LDA (VWN) gives a two-dimensional (2D) nanosheet of boron monoarsenide a computed Eg (direct) of 0.744 eV. PBE+U gives Ba₂LaNi₃O₇ in Pmmm an a-axis length of 3.932 Å, a b lattice parameter of 4.040 Å and a lattice constant c of 11.65 Å. PBE gives CdZn₂Te₃ in I4̄m2 (+3% shear deformation between [001] and [110]) (remark: without LO-TO splitting) a top zone-centre optical mode of 176 cm^-1. PBEsol gives WMo₅N₆ in C2/m (+1% strain applied along the [001] axis) an average volume per atom of 9.9 Å³/atom.